First-principles data

At the RPBE//rev-vdW-DF2 level, Si3H8 adsorbed on Si-terminated CoSi2(111) precovered with 9.0 Cl per nm² (1.12 nm² cell) (remark: the same calculation in rev-vdW-DF2 missed its lab check on clean surfaces; the surface itself rearranges; may include a further rebuilding of the surface) shows a ΔE_ads (negative for stable adsorption) of 0.21 eV and a shift in adsorption energy vs. the clean surface (positive if weaker) of -0.07 eV. According to r2SCAN+rVV10, the reaction Si-O + H2 → Si-H + H-O of one molecule with one Si-O bond in non-crystalline SiO2 of normal mass density from a bond-switching simulation (at one 1.64 Å bond picked for a low transition state, with the attacked Si bonded to 4 O, and the leaving O to 2 Si at an angle of 129° to the bond, in the product) (remark: the glass is a bond-switching model) has a d(Si–O) between the attacked and leaving atoms of 3.05 Å, a separation between the Si under attack and the incoming molecule's attacking H of 1.46 Å, a distance between the molecule's attacking and transferred hydrogen atoms of 2.98 Å and a leaving O–transferred H separation of 0.97 Å. According to r2SCAN+rVV10, 5-atom Bi nucleus on an Ir(111) substrate (unreacted with the surface) (remark: this method missed its lab check; a larger cell may hold a lower, longer shape) has an energy change on going from the flat-lying to the heaped or upright form of 3.36 eV. According to PBEsol ΔSCF on r2SCAN geometries, an O atom (bonded to 3 Hf at 2.02 to 2.20 Å; 2.4 Å from the defect's centre; 3.2 Å into the monoclinic HfO2(001) from the electrode's outer plane) at an O vacancy (0.9 Å outside the electrode's outer plane) in a stack of TiN(111)/m-HfO2(001)/TiN(111) stack (remark: atoms' shifts narrowly missed their lab check; one small model of the interface; the oxide's binding energies are probably too high) has an O 1s core-electron binding energy (CEBE) from the Fermi level, with one-line calibration to experiment of 531.27 eV. At the r2SCAN molecular dynamics level, one impact of a neutral 15 eV Ar atom on bare Cu(111) plus 9.1 Cl/nm² (incident along the normal, aimed at a point 0.1 Å from the middle of the widest gap between the top atoms, on a line that passes 0.09 Å from Cu 0.5 Å below the top and 1.39 Å from Cu 2.5 Å below the top, slab at 0 K, depths below the host's highest atom, negative above it) (remark: one trajectory, not a mean) shows an instantaneous slab kinetic energy (t = 79.6 fs) of 6.02 eV, an instantaneous slab kinetic energy (t = 98.3 fs) of 6.40 eV, an instantaneous slab kinetic energy (t = 116.6 fs) of 5.38 eV, an instantaneous slab kinetic energy (t = 134.8 fs) of 4.34 eV and an instantaneous slab kinetic energy (t = 175 fs) of 3.88 eV. According to r2SCAN+rVV10, the reaction Si-H + HBr → Si-Br + H2 of one molecule with one Si-H bond in hydrogenated amorphous silicon carbonitride (a-SiCN:H, 21 at.% H, Si46N32C26H28 cell) (at one 1.49 Å bond picked for a low product, with the attacked Si bonded to 1 H, 2 N and 1 C, and the leaving H to 1 Si) (remark: barely checked against measurements; the glass is a bond-switching model; this glass's gap and easiest reactions may be those of defects; probably about 0.2 eV too low, to judge by coupled cluster on molecules) has an energy of the activated complex relative to the free gas and the bare glass of 1.06 eV and an activation energy relative to the molecule's lowest-energy state next to the bond of 1.16 eV. According to HSE, the F(O)-Ag(Zn) complex in wurtzite ZnO (charge +1, spin 1/2, about Cs symmetry, nucleus: Ag with 3 O at 2.05 to 2.14 Å, part of the defect and with the most spin) has a Voronoi spin population of the atom of 0.426 electrons, an atomic s spin population ρ_s (PAW sphere) of -0.003 electrons, a p-projected spin magnetization within the atom's PAW sphere of 0.004 electrons and a d-projected spin magnetization within the atom's PAW sphere of 0.409 electrons. At the PBEsol on r2SCAN geometries level, Ru on Al's site in AuAl2 (Fm-3m) (rich limits set by the pure elements or spontaneous vacancies, ignoring other compounds) (remark: not checked against measurements) shows a heat of solution of bulk ruthenium at the Au-rich limit of 1.57 eV and a heat of solution of bulk ruthenium at the Al-rich limit of 2.25 eV. According to GGA-PBEsol, wz-GaN:Be,Ge with 12.5% Be and 12.5% Ge as percentages of all cation sites (stress-free, one quasi-random Ga36Be6Ge6N48 cell, lowest unconstrained path found for polarization reversal in 48 formula units) (remark: not checked against measurements) has an energy barrier to polarisation reversal, ΔE_b of 95.6 meV per formula unit. At the r²SCAN level, the Cu_Ru + H_i defect complex in Ru (#194) (96-site supercell) (remark: not checked against measurements; only an order of magnitude, with no vibrational entropy) shows a log10 of the equilibrium association constant K = [XY]/([X][Y]) in dilute solution at 100 °C (pair and free-solute concentrations per host atom) of 1.8 and a log10 of the equilibrium association constant K = [XY]/([X][Y]) in dilute solution at 400 °C (pair and free-solute concentrations per host atom) of 1.5. At the detailed balance with unit sticking on RPBE//rev-vdW-DF2 level, Al(N(CH3)2)2I adsorbed on Al/Cu-terminated θ-CuAl2(101) (remark: the same calculation in rev-vdW-DF2 missed its lab check on binding energies) shows a log10 k_des (s⁻¹) at 200 °C of 11.5, a log10 k_des (s⁻¹) at 300 °C of 12.9 and a log10 k_des (s⁻¹) at 400 °C of 13.9. According to rev-vdW-DF2, Ag_2 adsorbed on pristine rutile TiO2(110) (lowest form found, unreacted with the surface) (remark: the same calculation in r2SCAN+rVV10 missed its lab check; depends on the slab's thickness) has a binding energy per atom relative to isolated adatoms (positive = bound) of 0.74 eV, an energy to remove one atom from the cluster as an isolated adatom of 1.47 eV, a formation energy per metal atom (reference: bulk metal) of 1.21 eV and an energy released per atom on forming the adsorbed cluster from free gas-phase atoms (positive if exothermic) of 1.56 eV. At the HSE level, the Pt(Zr) defect in monoclinic ZrO2 (charge -3, spin 1/2, about C1 symmetry, nucleus: O with 4 Zr at 2.10 to 2.30 Å, 4.63 Å from the atom with the most spin) (remark: this charge is never the stable one) shows an isotropic hyperfine parameter a for ¹⁷O of -4.36 MHz, an axial component of the ¹⁷O hyperfine tensor, (A∥ − A_iso)/2 of -1.11 MHz, an oxygen-17 quadrupole coupling constant (QCC) of -0.76 MHz, a η of 0.21, a Voronoi spin population of the atom of 0.008 electrons and an atomic s spin population ρ_s (PAW sphere) of 0.001 electrons. At the HSE level, the Si(Ge)-N(Ge) complex in diamond-cubic Ge (#227) (in its lowest form at each charge) shows a relaxation volume ΔV_rel of the +1 charge state, Fermi energy at the valence band edge of -29.6 Å^3, a relaxation volume in charge state +1 with the Fermi level at the conduction band minimum of -21.4 Å^3, a gradient of formation energy against tensile biaxial strain, (001) plane, charge +1, p-type limit (E_F at VBM) of 174 meV/%, a strain derivative of the defect formation energy for uniaxial stress along [110] (tensile strain positive), charge state +1, E_F at the VBM, minimum over defect orientations of 79 meV/% and a max ∂E_form/∂ε for [110] uniaxial stress, tension positive, maximum taken over orientations, charge state q = +1, ε_F = VBM of 91 meV/%. At the PBEsol on r2SCAN geometries level, a single interstitial Ag atom in a-Al2O3 (mean over cells' lowest sites) (remark: not checked against measurements; a learned potential made the glass) shows a (+2/+1) CTL above the VBM of 0.14 eV and a (+1/-1) CTL above the VBM of 2.68 eV. At the HSE06-D3(BJ)//r2SCAN+rVV10 level, the etch step F2(g) → F (on the site's neighbour Si) + F (on the site's neighbour Si), with the surface's Si-Si and Si-Si parted (the first reaction of F2 near the C-Si back bond of (*Si)2(*SiH)CH; C in place of the reacting Si atom) on (2×1) Si(100) with one hydrogen atom chemisorbed on each atom of the surface dimers (1.18 nm² cell) (remark: its k-points omit Γ, so the gap may be too wide) shows a theoretical band gap of the thin slab before the reaction step, including surface states of 2.08 eV, a pre-reaction highest occupied energy level of the slab with respect to vacuum of -5.43 eV, a vacuum-aligned LUMO level of the starting slab of -3.35 eV and a theoretical electronic gap of the thin slab model with surface-bound products, counting surface states of 1.02 eV.